{"formula": "monoclinic Sr2PN", "sg": "Cm, #8", "xc": "PET-OMAD-S (machine-learned potential)", "remark": "doubtful: the cell and its end members may not have kept one structure", "energy relative to the composition-weighted average of SrN and SrP in their C2/m forms [meV per atom]": 92.74}